compound & symmetry & theory & remark & theoretical band gap [eV] \\
\hline
Ba$_{6}$TeSe$_{2}$S$_{3}$ & C2/m, monoclinic & HSE06 hybrid DFT & - & 2.5 \\
Am$_{2}$Mn$_{2}$BaO$_{7}$ & I4/mmm, tetragonal & HSE06 hybrid DFT & - & 0.0 \\
MgInAs & R-3m & HSE06 hybrid DFT & - & 0.0 \\
TmBi2O4Cl & P4/mmm & r2SCAN meta-GGA & 4f levels left out & 1.9 \\
Ag$_{3}$La$_{3}$Sb$_{4}$ & I$\bar{4}$3d, cubic & r²SCAN+rVV10 & - & 0.7 \\
BiY$_{6}$S$_{4}$ & Cmcm, orthorhombic & r2SCAN meta-GGA & - & 0.0 \\
C$_{30}$H$_{26}$Cu$_{3}$N$_{4}$O$_{10}$ & P$\bar{1}$, triclinic & HSE06 hybrid DFT & - & 2.1 \\
Zn$_{5}$Zr$_{4}$La & P4/mmm, tetragonal & r2SCAN meta-GGA & - & 0.0 \\
CsRbPb2Sb2 & P3m1 & HSE06 hybrid DFT & - & 0.7 \\
MnHgCs$_{2}$Br$_{6}$ & Fm$\bar{3}$m, cubic & r²SCAN+U+rVV10 & - & 0.3 \\
NaK$_{5}$I$_{6}$ & C2/m, monoclinic & HSE06 hybrid DFT & - & 4.9 \\
Al$_{3}$Zn$_{2}$Ca & P6/mmm, hexagonal & r2SCAN meta-GGA & - & 0.0 \\